First-principles data

* hydroxylated (101) face of α-cristobalite SiO2 with 4.9 OH nm⁻² present as single silanols, band of the O-H stretch of weakly hydrogen-bonded OH bonded to Ru and Si (one mode per cell) at the reacting site after the step O-H* + Ru(EtCp)(dmpd) → O-Ru(dmpd)* + EtCpH (dmpd = 2,4-dimethylpentadienyl), 1.6 nm² cell: GGA-PBEsol (remark: the product may have lower forms) ⟨d⟩ of the stretching bonds 0.986 Å